Simulation summary

HSE predicts that MgCdTe2(010) [#8] (d_slab = 9.2 Å) has an ionisation energy of 6.11 eV.

r²SCAN+rVV10 predicts that LiMnF4(010) [#14] (d_slab = 7.0 Å) has an ionisation energy of 7.46 eV.

HSE predicts that BaC2(010) [#15] (d_slab = 7.1 Å) (remark: doubtful: the cells may differ in a second way, such as a distortion that only some of them made, so their differences needn't come from the stated change) has an ionisation energy of 4.74 eV.

HSE12+SOC gives an isolated sheet of Pt2SSe2Te [#4] (3-layer) (remark: doubtful) an ionisation energy of 6.30 eV.